Computed values

crystal & system & theory & remark & molecular Bader charge [e] & maximum bond length in the molecule [Å] & largest single-atom displacement of the glass network [Å] & ΔE_strain of the amorphous host [eV] \\
\hline
SiO₂ glass of ordinary density modelled by the bond-switching method & one CH4 molecule, at rest in the lowest-energy site of one cell, centered 2.83 Å from the nearest atom of the pristine glass, shortest contact H–O 2.39 Å & r2SCAN+rVV10 & the glass is a bond-switching model & 0.01 & 1.092 & 0.15 & 0.03 \\